MnFe3Co2Ni2 (Fmmm)
functional: GGA-PBE
lattice constant a: 6.166 Å
lattice constant b: 7.773 Å
lattice constant c: 7.829 Å
density: 8.103 g/cm³
mean distance to the nearest neighbour: 2.480 Å
shortest distance from Ni to its first shell of neighbours: 2.480 Å

W2MnFe (P4/mmm, No. 123)
functional: GGA-PBE
remark: doubtful
mean Fermi velocity: 2.442 10⁵ m/s

KCaCO3F (P-6m2, No. 187), (0001)-plane biaxial strain: +1%
functional: r²SCAN
energy relative to the unstrained cell: 0.799 meV/atom
mean in-plane stress, positive in tension: 1.274 GPa

MgCdZn4O6 (Cm), -1.6% uniaxial strain along [010]
functional: SevenNet-l3i5+D3(BJ) (machine-learned potential)
volume: 12.7 Å³ per atom

CoNiSi2 (Pmm2, No. 25), +4.5% shear deformation between [001] and [010]
functional: GGA-PBE
mean distance to the nearest neighbour: 2.343 Å
shortest distance from Ni to its first shell of neighbours: 2.345 Å
longest distance from Ni to its first shell of neighbours: 2.387 Å

cubic BaZrO3 (Pm-3m, No. 221), relaxed from orthorhombic Amm2
functional: rigid-ion Morse (force field)
energy relative to the Pm-3m structure: 0.00 meV/atom

fluorite-type Al2Cu
functional: r²SCAN
remark: without LO-TO splitting
highest zone-center phonon: 288 cm⁻¹

NaMgP (P63mc), +0.75% biaxial strain in the (0001) plane
functional: r²SCAN
calculated smallest direct gap: 1.459 eV